HSE06 hybrid DFT predicts that TlInBr3 (space group R3) has a calculated band gap of 1.78 eV. DFT (PBEsol) predicts that Mn₂Fe₂HfZrSi₄ (space group C222, no. 21) has a formation energy of -0.67 eV/atom. DFT-LDA gives CuGeF₆ (space group P-1, no. 2) (-1.5% isotropic strain within the (001) plane) a largest spin moment on one atom of 0.738 μB. DFT (PBEsol) predicts that Mn₃Pb (space group P6₃/mmc, no. 194) has a bulk modulus of 133 GPa.